Simulation summary

La$_2$Au$_3$ZnSn$_4$ [P$\bar{4}$m2] | DFT-r2SCAN | density 9.69 g/cm³
Ni$_4$GaAl$_3$ [R3] | DFT-r2SCAN | electrons per atom (filled shells, Al 3p) 2.3 | band centre from the Fermi level (filled shells, Al 3p) -4.10 eV